La2MgIn9 (No. 123) was studied in r²SCAN, where its electrons per atom (filled shells, La 5d) equals 2.5, its band centre from the Fermi level (filled shells, La 5d) equals -2.18 eV, its electrons per atom (filled shells, La 4f) equals 0.1, its band centre from the Fermi level (filled shells, La 4f) equals -1.18 eV, its electrons per atom (filled shells, In 5s) equals 1.2 and its band centre from the Fermi level (filled shells, In 5s) equals -5.17 eV.